Calculated properties

TPSS run on HfZrSn2O8 [P2] (remark: doubtful) finished: mh* (harmonic average over directions) = 2.381 m_e
PBE run on rhombohedral Mg2SnGeO6 [R3, No. 146] finished: mh* (harmonic average over directions) = 1.992 m_e
r2SCAN run on tetragonal Ge5SiN8 [I-4, No. 82], (001) plane strained biaxially by -1% (remark: doubtful) finished: mh* (harmonic average over directions) = 1.437 m_e
LDA run on orthorhombic Pb2InNbO6 [Amm2, No. 38] finished: mh* (harmonic average over directions) = 0.749 m_e
r2SCAN run on orthorhombic BaSrHfTiO6 [Pmmm, No. 47], (100) plane strained biaxially by +2% (remark: doubtful) finished: mh* (harmonic average over directions) = 1.350 m_e
PBE+D2 run on rhombohedral TiRuO3 [R3c, No. 161] finished: mh* (harmonic average over directions) = 0.969 m_e
PBE run on rhombohedral Mg2TiGeO6 [R3, No. 146], (0001) plane strained biaxially by -2% (remark: doubtful: the differences between the cells may be largely numerical noise or rounding) finished: mh* (harmonic average over directions) = 1.357 m_e
r²SCAN+rVV10 run on hexagonal HfSiO4 [P-6m2, No. 187], biaxially strained by -4.5% in the (0001) plane, cell otherwise fixed finished: mh* (harmonic average over directions) = 1.848 m_e, E_strained − E_unstrained = 82.44 meV per atom, ⟨σ∥⟩ (tension positive) = -13.43 GPa
optB88-vdW run on trigonal AgCuBr2 [P3m1, No. 156], biaxially strained by +1.5% in the (0001) plane, cell otherwise fixed finished: mh* (harmonic average over directions) = 0.713 m_e
PBE run on tetragonal MgZnF4 [I41/amd, No. 141] (remark: doubtful) finished: mh* (harmonic average over directions) = 2.442 m_e
r2SCAN run on SrPbHf2O6 [P4/mmm] (remark: doubtful) finished: mh* (harmonic average over directions) = 1.473 m_e
PBE+D3(BJ) run on rhombohedral LiCu3O2 [R-3m, No. 166], P = 2.5 GPa finished: mh* (harmonic average over directions) = 0.527 m_e
PBEsol run on Hf2ZrTiO8 [I-42m], -1% uniaxial strain along [110] finished: mh* (harmonic average over directions) = 1.558 m_e, E_strained − E_unstrained = -0.191 meV per atom, axial stress under uniaxial loading (tensile positive) = 0.438 GPa
GFN1-xTB (tight binding) run on monoclinic AlB4P5 [Cm, No. 8] finished: mh* (harmonic average over directions) = 0.262 m_e
PBE run on cubic perovskite CaHfO3 finished: mh* (harmonic average over directions) = 1.230 m_e
PBEsol run on rhombohedral InAlO3 [R-3c, No. 167] finished: mh* (harmonic average over directions) = 1.690 m_e
r2SCAN run on monoclinic LiCu7O4 [C2/m, No. 12] (remark: doubtful) finished: mh* (harmonic average over directions) = 0.512 m_e
r2SCAN run on tetragonal SiGeO4 [P-421m, No. 113] finished: mh* (harmonic average over directions) = 1.286 m_e
WC run on cubic CaMgGe [F-43m, No. 216] (remark: doubtful) finished: mh* (harmonic average over directions) = 1.080 m_e
WC run on gamma-Si3N4 (remark: doubtful) finished: mh* (harmonic average over directions) = 0.775 m_e
PBEsol run on monoclinic Al4P3As [Pm, No. 6] (remark: doubtful) finished: mh* (harmonic average over directions) = 0.330 m_e
PBEsol run on GeSi3O8 [P3m1] (remark: doubtful) finished: mh* (harmonic average over directions) = 1.742 m_e
PBEsol run on o-HfO2 [Pca21, No. 29] finished: mh* (harmonic average over directions) = 1.905 m_e
PBEsol run on BaSrTi2O6 [P4mm], -1.5% biaxial strain in the (001) plane (remark: doubtful) finished: mh* (harmonic average over directions) = 1.253 m_e